Simulation summary

crystal & symmetry & method & remark & result \\
\hline
Cs$_{2}$PaI$_{4}$Cl$_{2}$ & C2/m, no. 12 & r²SCAN+rVV10 shifted to the HSE06 gap & - & onset of direct absorption at 1 per μm 4.47 eV; calculated onset above band gap 1.24 eV; onset of direct absorption at 10 per μm 5.51 eV; direct absorption at 589 nm 0.00 per μm; efficiency of an ideal solar cell 0.5 μm thick by direct absorption 0.1 % \\
LaRuIrSi$_{2}$ & I$\bar{4}$m2, no. 119 & DFT-r2SCAN & metallic, and in good metals electrons carry most of the heat & bulk over shear modulus 1.47; longitudinal sound speed 5.43 km/s; transverse sound speed 3.25 km/s; mean sound speed 3.59 km/s; Debye temperature 410 K; minimum lattice thermal conductivity 0.97 W/(m K) \\
LaNiN & P42/mmc & DFT-r2SCAN & - & nearest neighbours (Ni–N) 1.85 Å; nearest neighbours (La–N) 2.59 Å \\
FeRhF$_{6}$ & P$\bar{3}$1c, no. 163 & r²SCAN+U & - & formation energy -2.21 eV per atom \\